DFT results

At the r²SCAN level, a Mo₃Os/Si(001) Schottky contact shows an interface energy of 0.82 J/m².